{"formula": "Zr2TlAsS2", "sg": "P-3m1", "xc": "r2SCAN", "formation energy [eV/atom]": -1.32}